Computed values

| compound | symmetry | method | remark | density of states within about 0.2 eV of the Fermi level [states/eV per atom] | spin polarisation near the Fermi level [%] | largest spin moment on one atom [μB] |
|---|---|---|---|---|---|---|
| orthorhombic LiMgLa$_{2}$Co$_{2}$Si$_{4}$ | #21 | r2SCAN+rVV10 | doubtful: the run may have ended in a false, metastable or unconverged electronic or spin state | 0.380 | -27.81 | 1.715 |